First-principles data

With r2SCAN+rVV10, we obtain for the dicobalt silicide (001) [Pnma]/cesium bromide (110) [Pm-3m] interface a shortest interfacial contact distance of 2.54 Å and a potential step due to the interface dipole of 2.03 eV.